First-principles data

When CaMgAuIn (C2/m, no. 12) is calculated with DFT (PBEsol), the ΔHf is -0.56 eV/atom.